r2SCAN meta-GGA run on α-quartz SiO2 (P3221), C on O's site next to interstitial H, charge +1, atom: O with 2 Si at 1.61 to 1.64 Å, 2.6 Å from the defect finished: net Bader charge on O in the ground state = -1.56 e, O Bader charge variation ΔQ with respect to the perfect lattice = 0.06 e
r2SCAN with HSE06 band edges run on α-AlF3 (R-3c), Sb on Al's site, with the pure elements as reservoirs (remark: not checked against measurements) finished: defect formation energy with E_F halfway between the VBM and CBM = 7.78 eV, most stable charge state with the Fermi level at midgap = 0.00 e
HSE06 on r2SCAN geometries run on a-InGaZnO4 at a low density of 4.75 g/cm³, O atom (bonded to 2 In and 1 Ga; 3.28 Å from the defect) at an O vacancy (charge +2; the missing O was bonded to 2 In and 1 Zn; nearest metals Zn at 2.4 Å, Zn at 2.8 Å, In at 2.9 Å, Ga at 3.9 Å and Zn at 4.0 Å) (remark: such values missed their lab check; a learned potential made the glass; includes a lasting rearrangement of the glass) finished: ¹⁷O C_Q = 6.05 MHz
r2SCAN+rVV10 run on vacancy-compensated Ca-doped Pca2₁ Hf0.5Zr0.5O2, Ca on 3.12% of cation sites and vacancies on 1.56% of O sites, film orientation (111), -1% biaxial strain, Zr16Hf15CaO63 simulation cell, one quasi-random structure finished: V per cation = 33.32 Å³, average polar anion displacement relative to the fluorite structure = 0.280 Å, σ_∥ (mean in-plane stress, tensile positive) = -3.7 GPa
LDA on r2SCAN+rVV10 geometries run on a free-standing (011) film of 8 cation layers cut from polar orthorhombic (Pca21) Hf0.5Zr0.5O2, polar axis c, Hf and Zr in alternate planes, with 3 H2O taken up on each face and 1 × (H⁺ taken off on the positive face and H⁺ added on the negative face) per 37 Å² cell (remark: not checked against measurements; rough, as the bare film leaves this phase) finished: ΔE_ads per cell for H2O on the clean film (negative for exothermic adsorption) = -9.267 eV
scalar-relativistic r2SCAN run on neutral Na atom interacting with a neutral Ca atom in vacuum, energetically most favorable electronic state identified finished: E(next) − E(lowest) for the electron configurations found at R = 1 Å = 0.67 eV, E(next) − E(lowest) for the electron configurations found at R = 1.1 Å = 0.50 eV, E(next) − E(lowest) for the electron configurations found at R = 1.4 Å = 0.05 eV, E(next) − E(lowest) for the electron configurations found at R = 1.5 Å = 0.23 eV, E(next) − E(lowest) for the electron configurations found at R = 1.6 Å = 0.36 eV, E(next) − E(lowest) for the electron configurations found at R = 1.8 Å = 0.50 eV
HSE06 hybrid DFT run on substitutional carbon on the silicon site in the vicinity of the polar-face 4H-SiC/SiO2 interface, interface 2: SiO2 on C-face 4H-SiC(000-1), depth in SiC: 3.8 Å, nearest neighbors of site: 4 C (remark: one site in one model; its depth differs with its charge) finished: total spin moment in charge state +1 = 1 μ_B, distance from the C atom to its nearest bonded neighbour, C, charge state +1 = 1.524 Å, IAO charge on the carbon atom (q = +1) = -0.74 e, Hirshfeld spin on the main spin-bearing atom, C, q = +1 = 0.53 μ_B
PBEsol on rescaled r2SCAN geometries (VASP) run on Al (Fm-3m), In on Al's site at the coherent twin boundary on (111), relative to its site in the bulk (remark: not checked against measurements) finished: relative energy of the site with local hexagonal stacking at a distance of 0.0 Å from the middle of the fault = -0.051 eV, relative energy of the site with local cubic stacking at a distance of 2.3 Å from the middle of the fault = -0.004 eV